DFT results

optB88-vdW//rev-vdW-DF2 run on SiH2Br adsorbed on Mo/Si-terminated tetragonal MoSi2(110) (remark: the same calculation in rev-vdW-DF2 missed its lab check; some starts fell apart, so it may be short-lived) finished: formation energy referenced to gas-phase SiH₄, HBr and H₂ = -2.17 eV
optB88-vdW//rev-vdW-DF2 run on CH₂CHCH(CH₂)O on the (111) surface of iridium (remark: the same calculation in rev-vdW-DF2 missed its lab check) finished: formation energy referenced to gas-phase CH₄, H₂O and H₂ = 3.19 eV
optB88-vdW//rev-vdW-DF2 run on AlH₃Cl on the (111) surface of rhodium (remark: the same calculation in rev-vdW-DF2 missed its lab check) finished: reaction energy of formation from solid aluminum, gaseous HCl and gaseous H₂ = -4.29 eV
r2SCAN+rVV10//rev-vdW-DF2 run on Ru(CH₃C(O)CHC(CH₂)O)* on Ru(0001) (remark: the same calculation in rev-vdW-DF2 missed its lab check) finished: E_form using solid Ru and CH₄, H₂O and H₂ gases as references = 5.39 eV